{"formula": "gas-phase reaction Mo(N(CH3)2)4 + C6H5OH → Mo(OC6H5)(N(CH3)2)3 + HN(CH3)2", "case": "second reactant: a molecular model of a phenolic hydroxyl; surface modeled: an oxidised carbon mask, or a resist", "xc": "ωB97M-V//ωB97X-D3(BJ)", "remark": "not checked against measurements", "298 K reaction enthalpy [kJ mol⁻¹]": -28.0, "molar Gibbs energy change on reaction at 100 °C and a pressure of 1 bar [kJ mol⁻¹]": -30.1, "molar Gibbs energy change on reaction at 200 °C and a pressure of 1 bar [kJ mol⁻¹]": -30.1, "molar Gibbs energy change on reaction at 300 °C and a pressure of 1 bar [kJ mol⁻¹]": -29.9, "molar Gibbs energy change on reaction at 400 °C and a pressure of 1 bar [kJ mol⁻¹]": -29.6}
{"formula": "the gas-phase ligand exchange B(CH3)3 + GeH4 → BH(CH3)2 + GeH3CH3", "xc": "r²SCAN-D4//ωB97X-D3(BJ)", "remark": "not checked against measurements", "298 K reaction enthalpy [kJ mol⁻¹]": 27.1}